Simulation summary

Task: estimate the DFT (PBEsol) result for the band of the C-C stretch of CH bonded to two C and Hf (mixed with the rock of CH3 bonded to N; the lower in wavenumber of 2 such; one mode per cell) at the reacting site before the step O-Hf(C5H5)(NMe2)2* → O-HfH(C5H5)(NMe2)* + MeN=CH2 (earlier: HfCp(NMe2)3 binds at O-H and loses NMe2 as HNMe2) on α-cristobalite SiO2(101) with 4.9 single silanols per nm² (1.6 nm² cell).
Answer: average interatomic distance in the bonds that stretch 1.419 Å